Computed values

TiSn₇O₁₆ (space group Immm), point defect Sn_Ti, in the growth regime where the defect forms most readily | r2SCAN with HSE06 band edges (remark: Its formation energy is below zero at every Fermi level, so either the crystal takes up this defect in bulk, or a competing phase that would limit it isn't listed) | formation energy at the VBM for charge state 0 -0.29 eV